Calculated properties

r2SCAN meta-GGA gives beryllium at the tungsten position (Be_W) in tungsten mononitride (Pm-3m) (rich limits from the elemental reference phases or the onset of spontaneous vacancy formation, neglecting secondary compound phases) (remark: not checked against measurements) a defect formation energy of dissolved Be, W-rich chemical potentials, bulk Be reference of 2.03 eV and a defect formation energy of dissolved Be, N-rich chemical potentials, bulk Be reference of 1.07 eV.
PBEsol on r2SCAN geometries gives indium interstitial in amorphous Ta₄₀W₃₅Si₂₅ (initial guess: largest voids, structure relaxed, mean across sites) (remark: not checked against measurements; a learned potential made the glass; an estimate, as the glass settled further at some sites) an insertion energy relative to bulk In of 2.00 eV.